First-principles data

At the DFT-r2SCAN level, rocksalt niobium(IV) carbide (under 5 GPa) shows an electronic density of states near the Fermi level (within about 0.2 eV) of 0.347 states/eV per atom, an average Fermi velocity of 8.536 10⁵ m/s, an isotropically averaged Drude plasma energy of 7.753 eV and a (ρλ)_avg over directions of 7.082 10⁻¹⁶ Ω m².